Compound & Space group & System & Method & Remark & Result \\
\hline
Fe2Ga2S5 & #164 & -1.2% uniaxial strain parallel to [11-20] & rVV10 & not the ground state & average volume per atom 19.2 A^3/atom \\
AgSb & #141 & - & r2SCAN meta-GGA & - & D(E) averaged from about 0.2 eV below to about 0.2 eV above EF 0.402 states/eV per atom; direction-averaged ωp 6.285 eV; basal-plane Drude plasma energy ħω_p 5.366 eV; Drude ħω_p (c-axis component) 7.804 eV; orientation-averaged ρλ product 12.24 10⁻¹⁶ Ω m²; resistivity–mean free path product in the basal plane 16.41 10⁻¹⁶ Ω m² \\
Ba2ZnWO6 & Fm-3m & +2.4% biaxial strain in the (110) plane & HSE06+BSE & - & binding energy Eb of the lowest-energy direct exciton 0.906 eV; n at 589 nm including e–h interaction 2.281 \\
Hf6CuAg5 & #35 & - & vdW-DF-cx & - & D(E) averaged from about 0.4 eV below to about 0.4 eV above EF 0.519 states/eV per atom \\
Y2O2Se & #164 & - & r2SCAN meta-GGA & - & average volume per atom 17.3 A^3/atom \\
ScMnRhPt & #216 & - & HISS & - & net magnetization 1.25 μ_B/atom \\
SrCaF2Br2 & #2 & - & DFT (PBEsol) & - & calculated band gap 4.68 eV \\
cubic Laves phase GdNi2 & - & - & DFT (PBEsol) & without LO-TO splitting & top zone-centre optical mode 267 1/cm \\